DFT results

Crystal & Symmetry & System & Functional & Remark & Result \\
\hline
tetragonal (P42/nmc) Hf0.5Zr0.5O2 & - & clamped to the polar phase's (011) plane at 0% biaxial strain, in its own lowest orientation, one quasi-random Hf16Zr16O64 cell & LDA & not checked against measurements & calculated VBM–CBM gap 4.26 eV \\
(Ca, Si) co-doped layered hexagonal AlN with 16.7% Ca and 16.7% Si on the cation sites, layers held flat & - & film constrained in plane to the (0001) net of the wurtzite phase, equibiaxial strain +1%, alloy modeled by one Al32Ca8Si8N48 SQS & r²SCAN & the same calculation in HSE06 missed its lab check & calculated VBM–CBM gap (counting any defect levels) 2.98 eV \\
V_O filled by one H in amorphous In-Sn-O, In:Sn = 5:1 & - & mean of the values at the individual sites & DD-PBE0 & a learned potential made the glass; not checked against measurements; some of its traps are shallow in r2SCAN, and may ionise in a larger cell; leaves out sites that trap nothing; at some sites another trap is over 1 eV lower & (+1/-1) CTL below the CBM -0.96 eV; depth of the ε(+1/-1) transition level below the CBM, after any downhill hop at each charge -1.17 eV \\
RhAl (rhodium aluminide) & Pm-3m, no. 221 & vacancy-assisted Ir migration, initial configuration Ir on Al site plus V(Al), ground-state pair has Ir shifted to the Rh site & RPBE on r2SCAN geometries & the same calculation in r2SCAN missed its lab check; an upper bound & extrinsic diffusion activation energy (fixed vacancy concentration) 1.86 eV \\
In0.5Ga0.5P(001)-(2×2):H & - & band of the symmetric C-H stretch of CH3 bonded to Zn (one mode per cell) at the reacting site after the step Zn(CH3)2(g) + H* → ZnCH3* + CH4(g) (at a surface P atom; with one H on each dimer), lateral cell size 1.3 nm² & rev-vdW-DF2 & the product may have lower forms & harmonic frequency 2949 cm⁻¹ \\
Nb (niobium metal) & Im-3m, no. 229 & interstitial Zn (Zn_i) diffusion & PBEsol on r2SCAN geometries & not checked against measurements; activation energies built on it missed their lab check & 3D migration barrier 0.14 eV \\
one Al atom on free-standing pristine monolayer 1H-WSe2, at 4% biaxial tension & - & - & RPBE on r2SCAN+rVV10 geometries & not checked against measurements; at its deepest site the atom has taken the place of one W, which it pushed off & ΔE‡ for passage through the sheet from the most stable site 1.34 eV \\
GaAs & F-43m & ordered alloy with P on 1 of 8 As sites, neutral Ga8As7P cell of symmetry F-43m, in shear on (111) along [11-2], other stresses relaxed & r²SCAN & on a coarse k-mesh that may miss the band edges & band gap at the r2SCAN peak stress (highest occupied to lowest unoccupied level, zero if the solute adds carriers) 0.00 eV \\
cubic scandium(III) oxide & Ia-3, no. 206 & Al substituting for Sc complexed with an O vacancy (Al_Sc–V_O), charge 0, on the Sc site with 6 O at 2.12 Å, atom: Al with 5 O at 1.90 to 1.97 Å, part of the defect & PBEsol ΔSCF on r2SCAN geometries & such values missed their lab check, which had only other elements & Al 2p binding energy minus that of aluminum substituting for scandium in charge state 0 -0.42 eV \\
hydroxyl-covered monoclinic HfO2(-111) with OH densities of 2.3 nm⁻² (terminal) and 2.3 nm⁻² (bridging) & - & surface O atom (bonded to Hf, and to Si of the adsorbate; 0.1 Å above the adsorbate-free surface's top heavy atom) beside reacted SiMeCl3 (split into CH3Cl2Si (on Hf and O) and Cl (on Hf)), coverage = 0.76/nm2 & PBEsol ΔSCF on r2SCAN+rVV10 geometries & its lab check passed, but had no case like this; other products may be lower & E_B(O 1s) (adsorbate-free surface E_vac = 0, calibrated to one experimental line) 536.03 eV; O 1s chemical shift referenced to the substrate's own O 1s line 0.69 eV \\
one H atom on a suspended h-BN monolayer with a B-centred tetravacancy (the B and its three nearest neighbours removed) & - & - & transition-state theory on r2SCAN+rVV10 & not checked against measurements; bonds of the sheet break open; only between two bound sites, not for getting free; leaving the opening costs more; rough, by a factor of ten or more; no tunnelling & log10 of the hopping rate in 1/s over the barrier through the sheet, from the landing position at 25 °C 9.9; log10(A / s⁻¹) for passage through the sheet from the landing site at 25 °C 13.8; log10 of the hopping rate in 1/s over the barrier through the sheet, from the landing position at 400 °C 11.7; log10(A / s⁻¹) for passage through the sheet from the landing site at 400 °C 13.4 \\
A-lanthanum(III) oxide & - & C substituting for O (C_O), spin magnetic moments of 1 and 2 μB in charge states +1 and 0, respectively, metastable in charge state 0 & HSE & one charge is never the lowest (negative U) & (+1/0) CTL above the VBM 4.42 eV; (+1/0) CTL below the CBM 0.82 eV \\
bixbyite indium sesquioxide & Ia-3, no. 206 & Ti substituting for In complexed with the O self-interstitial (Ti_In–O_i), charge +2, spin 1/2, on the In site with 6 O at a mean 2.19 Å, about C1 symmetry, nucleus: Ti with 7 O at 1.91 to 2.13 Å, part of the defect, 2.13 Å from the atom with the most spin & r2SCAN on HSE06 geometries & transition-metal guests' couplings missed their lab check; in a test radical the isotropic part was over 25% off the all-electron value & isotropic part of the ⁴⁷Ti hyperfine tensor 2.17 MHz; dipolar hyperfine constant T for ⁴⁷Ti (A∥ = a_iso + 2T) 0.26 MHz \\
Co(acac)3 adsorbed on Si-terminated CoSi2(111) precovered with 4.0 I per nm² & - & 1.49 nm² cell, acac: acetylacetonate & optB88-vdW//rev-vdW-DF2 & the same calculation in rev-vdW-DF2 missed its lab check on clean surfaces & adsorption energy E_ads (negative = bound) -1.33 eV \\
amorphous indium zinc oxide with an atomic In:Zn ratio of 1:2 & - & In atom (bonded to 6 O; 2.58 Å from the defect) at interstitial H (charge +1; as a hydroxyl; nearest metals Zn at 2.5 Å, In at 2.6 Å, Zn at 2.6 Å, Zn at 2.6 Å and In at 3.0 Å) & r²SCAN & such values missed their lab check, which had only other elements; a learned potential made the glass; includes a lasting rearrangement of the glass & nuclear quadrupole interaction constant C_Q(¹¹⁵In) -259 MHz; asymmetry parameter of the nuclear quadrupole interaction 0.37 \\
extra hydrogen atom in an interstitial position near the boundary between SiO2 (amorphous) and MoS2 (monolayer) & - & 0.4 Å into the monolayer MoS2 from interface 2, bonded to 1 O at charge +1, bonded to 1 S at charge -1, Fermi level at the VBM of monolayer MoS2, against H2 molecules & r2SCAN+rVV10 & one site in one model; includes a wider rearrangement of the stack; not checked against measurements & ΔH_f (q = +1) -0.17 eV \\
amorphous Ga-Zn oxide (Ga:Zn = 5:1) & - & O atom (of a hydroxyl; neighbours Ga at 1.90 Å (which has 4 O), Ga at 1.91 Å (4 O); H at 0.973 Å; 0.97 Å from the defect) at an O vacancy holding two H (charge +2; as one H on metal and a hydroxyl; the missing O was bonded to 2 Ga and 1 Zn; nearest metals Ga at 1.8 Å, Ga at 2.1 Å, Zn at 2.5 Å, Ga at 2.9 Å and Ga at 3.1 Å) & LAK on r2SCAN geometries & such values missed their lab check; a learned potential made the glass & nuclear quadrupole coupling constant C_Q of ¹⁷O 6.90 MHz; asymmetry parameter of the nuclear quadrupole interaction 0.83 \\
pristine Ge(100) in the p(2×2) asymmetric-dimer structure & - & band of the umbrella of CH3 bonded to N (4 modes per cell) at the reacting site after the step Hf(NEtMe)4 → Hf(NEtMe)3* + NEtMe*, lateral cell size 1.3 nm² & r2SCAN+rVV10 & not checked against measurements; the product may have lower forms & I_IR per cell (E ⊥ surface) 5.4 km/mol \\
single Ag atom adsorbed at a close-packed step of Ir(100) & - & - & r2SCAN+rVV10 & - & total-energy difference, adatom at the base of the step minus adatom on the terrace -0.215 eV \\
product complex of the gas-phase abstraction Cu(hfac)(cod) + OH → Cu(cyclo[CH2CH2CHCHCH2CHCHCH])(hfac) + H2O & - & doublet; cod: 1,5-cyclooctadiene, hfac: hexafluoroacetylacetonate & PW6B95-D3(BJ)//ωB97X-D3(BJ) & not checked against measurements & relative enthalpy ΔH at 298 K (isolated reactants taken as zero) -164.7 kJ mol⁻¹ \\
alpha-aluminium oxide & - & F substituting for O complexed with Ga substituting for Al (F_O–Ga_Al), charge 0, spin 1/2, about C1 symmetry, nucleus: O with 3 Al at 1.82 to 1.94 Å and 1 Ga at 2.21 Å, 2.21 Å from the atom with the most spin & r2SCAN on HSE06 geometries & this charge is never the stable one; in a test radical the isotropic part was over 25% off the all-electron value & ¹⁷O Fermi contact term -58.2 MHz; anisotropic part b of the ¹⁷O hyperfine interaction (A∥ = a_iso + 2b) -8.30 MHz \\
amorphous 10:1:1 indium-gallium-zinc oxide & - & In atom (bonded to 4 O at 2.03 to 2.12 Å), defect-free quenched configuration #6 & r²SCAN & such values missed their lab check, which had only other elements; a learned potential made the glass & nuclear quadrupole interaction constant C_Q(¹¹⁵In) -232 MHz; asymmetry parameter of the nuclear quadrupole interaction 0.58 \\
HfSiO4 & I41/amd & vanadium (V, which isn't a vacancy) on Si's site & r2SCAN with HSE06 band edges & less sure for a partly filled d or f shell; the host's gap may be too narrow; this method missed its lab check & (+1/0) CTL above the VBM 3.52 eV; (+1/0) CTL below the CBM 3.72 eV; (0/-1) CTL above the VBM 4.39 eV; (0/-1) CTL below the CBM 2.85 eV; (-1/-2) CTL above the VBM 6.54 eV; (-1/-2) CTL below the CBM 0.70 eV \\
the aqueous cleavage of the Si-Si bond of Si(OH)-Si at a corner of a ten-atom cage cut from silicon and capped with H, as on a (111) face (a cluster model of silicon) by HF2⁻ with NH4⁺ & - & 3 further explicit waters, etchant at 1 mol/L, its parts already together, associative path & ωB97M-V/SMD//B3LYP-D4 & this method missed its lab check; the change with temperature is unreliable & Gibbs free energy barrier at 80 °C (largest rise from the reactants or any preceding minimum) 86.4 kJ mol⁻¹; lg(k/s⁻¹) per bond from Eyring theory at 80 °C and c(preassociated etchant) = 1 mol/L 0.1 \\
GaN (gallium(III) nitride) & - & Mg substituting for Ga complexed with Li in an interstitial position (Mg_Ga–Li_i), most stable configuration of each charge state & r²SCAN & not checked against measurements & lowest principal value of the force dipole tensor at defect charge q = 0 (positive when it dilates the crystal) 6.7 eV; P_2 (q = 0), elastic dipole tensor eigenvalue with P_1 ≤ P_2 ≤ P_3 (positive for expansion) 8.6 eV; largest principal value of the elastic dipole tensor in charge state 0 (positive for lattice expansion) 9.9 eV \\
intact Zn-O bond near the interface of a-Al2O3 on ZnO(11-20) & - & 0.1 Å into the ZnO from interface 1, total charge 0, reaction: Zn-O + H2 → Zn-H + H-O & r2SCAN+rVV10 & one path at one site in one model; the reactants have a lower arrangement; not checked against measurements & forward activation energy 0.16 eV; reaction energy -0.24 eV \\
Al8As7Sb & F-43m, no. 216 & Cl substituting for Sb (Cl_Sb), ordered alloy & HSE & - & r_min(Cl–Al), charge state q = +2 2.64 Å; distance of the Cl atom from the lattice site, charge +2 0.03 Å; r_min(Cl–Al), charge state q = +1 2.51 Å; distance of the Cl atom from the lattice site, charge +1 0.23 Å; r_min(Cl–Al), charge state q = 0 2.52 Å; distance of the Cl atom from the lattice site, charge 0 0.27 Å \\
nitrogen dangling bond (two silicon neighbors) with added fluorine close to the interface between Si3N4 and (001) silicon & - & within non-crystalline Si3N4, 4.4 Å from interface no. 1 & HSE & one site in one model; shallow levels aren't counted; a lower structure may be missing & stable charge state throughout the Si band gap 0.00 e \\
non-crystalline Hf2Si2O5N2 & - & one Ar atom, lowest-energy interstitial site of one cell, centre 3.1 Å from the nearest pristine host atom, shortest contact with the host Ar···O 3.12 Å & PBE0-D3(BJ) on r2SCAN+rVV10 geometries & not checked against measurements; a learned potential made the glass & binding energy of the dissolved species in the host (free gas as zero, negative if bound) -0.30 eV \\
wurtzite ZnO & P63mc & Mn on Zn's site, charge 0, spin 5/2, about C3v symmetry, nucleus: Zn with 4 O at 1.97 to 1.98 Å, 3.23 Å from the atom with the most spin, mean of 9 alike & PBEsol on HSE06 geometries & - & C_Q(⁶⁷Zn) 1.86 MHz; site spin magnetisation (Voronoi-cell integration) 0.008 electrons \\
3C-carborundum & F-43m, no. 216 & Fe substituting for Si (Fe_Si), total spin moment of 3 μB in the +1 charge state and 4 μB in the 0 charge state & r2SCAN + one-dimensional multiphonon theory with HSE06 coupling & a lower electronic state was found; from an extrapolated curve; other routes probably dominate; such values missed their lab check badly, and real capture can be far faster & electron trapping cross-section at room temperature, direct multiphonon mechanism, trap charge +1 before capture 1.5e-18 cm² \\
the reaction Si2H6* → 2 SiH3* on Co/Si-terminated CoSi(100) precovered with 0.6 iPr-dad per nm² & - & 1.56 nm² cell, iPr-dad: 1,4-diisopropyl-1,4-diazabutadiene & rev-vdW-DF2 & this method missed its lab check on clean surfaces' barriers; the clean surface's value is doubtful; the clean surface's cell may differ in width & change in transition-state energy from the clean surface, with both energies relative to the gas 0.07 eV \\